4H-carborundum, F_C, 4H polytype, hexagonal (h) C site, neutral, 1 unpaired electron, F relaxed off the site, 1e20 defects/cm³ by PBEsol (partly with r²SCAN force constants) + T-matrix and Boltzmann transport (remark: the same calculation in r2SCAN missed its lab check; leaves out scattering by the defect's spin or reorientation; may not be converged in the phonon mesh; from a small supercell, whose images affect the defect strongly; rough, as an atom is too loosely held to be harmonic) → in-plane (⊥ c) lattice thermal conductivity at 300 K 133 W/(m·K), κph(300 K) along c 122 W/(m·K)
α-quartz silicon(IV) oxide (#154), Na_i, total magnetic moment 0 μB for q = +1 and 1 μB for q = 0 by HSE (remark: one charge is never the lowest (negative U); one vibration describes it poorly; such values missed their lab check) → electron–phonon coupling strength (Huang–Rhys factor) in charge state +1, from the geometry of charge state 0 120, effective phonon frequency ħΩ for charge state +1 in the +1/0 configuration coordinate diagram 25 meV, effective phonon frequency ħΩ for charge state 0 in the +1/0 configuration coordinate diagram 28 meV, photoluminescence linewidth at 0 K for recombination of a valence-band hole with the defect in charge state 0 0.72 eV